Simulation summary

Boltzmann equation in r2SCAN+U predicts that Cs3VF8 (P63mc) has a mean relative phonon linewidth at 300 K (BTE, r2SCAN+U) of 30.31 %.
Boltzmann equation in r2SCAN+U predicts that La2MgMnO6 (P2_1/c) (temperature: 300, grain: 20) has a mean relative phonon linewidth at 300 K (BTE, r2SCAN+U) of 2.39 % and a κC/(κP + κC) at T = 300 K (r2SCAN+U phonon BTE) of 11.82 %.
Boltzmann equation in r2SCAN+U gives CaLaMnNbO6 (P2_1) (temperature: 300) a mean relative phonon linewidth at 300 K (BTE, r2SCAN+U) of 3.43 % and a κC/(κP + κC) at T = 300 K (r2SCAN+U phonon BTE) of 20.75 %.
Boltzmann equation in r2SCAN+U predicts that A-site-ordered perovskite SrCu3Sn4O12 has a mean relative phonon linewidth at 300 K (BTE, r2SCAN+U) of 1.06 %.
Boltzmann equation in r2SCAN+U predicts that MnGe(P2O7)2 (P1) (temperature: 300) has a mean relative phonon linewidth at 300 K (BTE, r2SCAN+U) of 1.24 % and a κC/(κP + κC) at T = 300 K (r2SCAN+U phonon BTE) of 4.59 %.
Boltzmann equation in r2SCAN+U predicts that NiGeTeO6 (P312) (temperature: 300) has a mean relative phonon linewidth at 300 K (BTE, r2SCAN+U) of 1.07 % and a κC/(κP + κC) at T = 300 K (r2SCAN+U phonon BTE) of 1.47 %.
Boltzmann equation in r2SCAN+U gives LiMnVO4 (Cmcm) (temperature: 300) a mean relative phonon linewidth at 300 K (BTE, r2SCAN+U) of 4.23 % and a κC/(κP + κC) at T = 300 K (r2SCAN+U phonon BTE) of 6.77 %.
Boltzmann equation in r2SCAN+U gives CuMnVO4 (Cmcm) a mean relative phonon linewidth at 300 K (BTE, r2SCAN+U) of 14.12 %.
Boltzmann equation in r2SCAN+U gives Gd3CuO6 (P-1) (temperature: 300) a mean relative phonon linewidth at 300 K (BTE, r2SCAN+U) of 2.67 % and a κC/(κP + κC) at T = 300 K (r2SCAN+U phonon BTE) of 13.75 %.
Boltzmann equation in r2SCAN+U gives ZnCr2O4 (Fd-3m) (temperature: 300, grain: 50) a mean relative phonon linewidth at 300 K (BTE, r2SCAN+U) of 0.50 % and a κC/(κP + κC) at T = 300 K (r2SCAN+U phonon BTE) of 1.00 %.
Boltzmann equation in r2SCAN+U predicts that Cu2NiTeO6 (Ibca) (temperature: 300) has a mean relative phonon linewidth at 300 K (BTE, r2SCAN+U) of 6.64 % and a κC/(κP + κC) at T = 300 K (r2SCAN+U phonon BTE) of 39.79 %.
Boltzmann equation in r2SCAN+U gives K2NiO2 (I4/mmm) (temperature: 300, grain: 1) a mean relative phonon linewidth at 300 K (BTE, r2SCAN+U) of 3.87 % and a κC/(κP + κC) at T = 300 K (r2SCAN+U phonon BTE) of 4.99 %.